{"compound": "In4PAs2Sb", "space_group": "I-42m", "system": "(1 0 0)-oriented surface, 9.2 Å thick", "method": "GGA-PBEsol", "specific surface energy [J m⁻²]": 0.88}
{"compound": "Fe2Pd5", "space_group": "C2/c", "system": "(0 0 1)-oriented surface, 3.5 Å thick", "method": "PET-OMat-S (machine-learned potential)", "specific surface energy [J m⁻²]": 1.73}
{"compound": "Mo2RuNi", "space_group": "I4/mmm", "system": "(1 0 0)-oriented surface, 5.7 Å thick", "method": "r²SCAN", "specific surface energy [J m⁻²]": 3.10}
{"compound": "TaVO5", "space_group": "P4/n", "system": "(1 0 0)-oriented surface, 10.2 Å thick", "method": "MS1", "remark": "doubtful: it includes the strain energy of another functional's geometry", "specific surface energy [J m⁻²]": 0.81}